Simulation summary

the gas-phase dissociation MoF5(OH) → MoF5 + OH | r2SCAN-D4//ωB97X-D3(BJ) (remark: not checked against measurements) | D_0: 3.17 eV
the gas-phase dissociation [GaF3]2 → GaF3 + GaF3 | ωB97M-V//ωB97X-D3(BJ) (remark: not checked against measurements) | D_0: 1.76 eV